DFT results

| Formula | Space group | Case | Functional | Calculated min. direct gap [eV] |
|---|---|---|---|---|
| zirconium palladium oxide (ZrPd$_{2}$O$_{6}$) | P$\bar{3}$1m | uniaxial [1$\bar{1}$00] strain of +1%, laterally clamped | HSE06 | 2.692 |